Simulation summary

At the r²SCAN level, Zr6Ru7Ga16 (Fm-3m, #225) shows an incompressibility of 150 GPa. According to r²SCAN, BaCaTi2O6 (Amm2, #38) has a ρ of 4.81 g/cm^3, an energy relative to competing phases of 30 meV atom⁻¹ and a cohesive energy E_c of 6.44 eV/atom. According to r2SCAN+rVV10, the (201) La4N3 surface (C2/m, #12) has a γ_surf of 0.9 J m-2. At the the study of doping limits (r2SCAN, against HSE06's band edges) level, Cd2ZnSe3 (Imm2, #44) shows an n-type doping limit below the conduction band minimum of -0.74 eV, a p-type doping limit above the VBM of -0.26 eV and a min(n-type doping limit below CBM, p-type doping limit above VBM) of -0.74 eV. According to HSE, TlGe3SbTe5 (R3m) has a net magnetization of 0.0 μB/atom. At the r²SCAN level, the (10-11) surface of CaAl2Ge2 (P-3m1) shows an E_vac − E_F of 3.5 eV. At the r²SCAN level, the (10-10) Nb5CuSn3 surface (P63/mcm, #193) shows a H2O adsorption energy ΔE_ads in the molecular state from r2SCAN of -0.74 eV. According to r²SCAN, Heusler Fe2MnSi has a maximum on-site magnetic moment of 2.75 μ_B, a magnetic polarization J of 0.00 T, an absolute value of the spin polarization at E_F of 0.00 % and a magnetic energy difference ΔE = E_other − E_FM (lowest-energy other order) of -49 meV per magnetic atom. Experimentally, it has a saturation moment per atom of 0.44 μB (L2_1). According to r²SCAN, the (001) Sr3Ni7N4 surface (Immm, #71) has an E_vac − E_F of 2.6 eV. At the the study of doping limits (r2SCAN+rVV10, against HSE06's band edges) level, Cs3Zr2I9 (P63/mmc) shows an n-type doping limit below the conduction band minimum of -0.323 eV and a p-type doping limit above the VBM of -0.33 eV. According to r2SCAN, Reuss's bound at 300 K, Y2SbSe (R-3m, #166) has a B_R (300 K, r2SCAN) of 68.1 GPa. According to HSE, La3N2Cl3 (Cmcm) has a calculated smallest valence-to-conduction band separation at the same k-point of 2.73 eV and a calculated band gap including spin-orbit coupling of 2.25 eV. At the r²SCAN level, Li3Cd2SbO6 (C2/m, #12) shows a modulus of rigidity (G) of 39 GPa and a modulus of elasticity of 102 GPa. According to r2SCAN+rVV10, wurtz-stannite Cu2MgSiS4 has an E_f of -0.9 eV/atom. At the HSE level, ordered Cd0.2Zn0.8Te (I-4, #82) shows a calculated band gap of 2.1 eV. At the r²SCAN level, the (11-20) MnPd4Al3 surface (R-3m, #166) shows an E_vac − E_F of 4.7 eV. According to r²SCAN, dolomite-type CaSn(BO3)2 has a calculated band gap of 4.7 eV. At the r²SCAN level, Ba3Hg8Sn3 (C2/m, #12) shows an E_f of -0.5 eV/atom. At the GGA-PBEsol level, beta-niobium hemicarbide shows a ρ of 7.97 g/cm^3, an energy relative to competing phases of 9 meV atom⁻¹ and a density of states at the Fermi level of 0.39 per eV per atom. Experimentally, Nb2C (hexagonal) has a density of 7.8 g/cm³ (298 K). According to r²SCAN, the (100) MgGaGeN3 surface (Cc, #9) (remark: may be polar) has a γ_surf of 2.2 J m-2. At the r2SCAN+rVV10 level, the (0001) BiCuP2Se6 surface (R-3, #148) shows a γ_surf of 0.1 J m-2. According to the study of doping limits (r2SCAN, against HSE06's band edges), RbAgO (I4/mmm, #139) has an n-type doping limit below the conduction band minimum of -0.02 eV and a p-type doping limit above the VBM of 0.13 eV. At the r²SCAN level, Zr4BN2 (Cmcm, #63) shows a H adsorption energy (r2SCAN) of -1.44 eV. According to r²SCAN, Mg4Hf12N15F (I4/mmm, #139) (treated as non-magnetic) has an E_f of -1.8 eV/atom.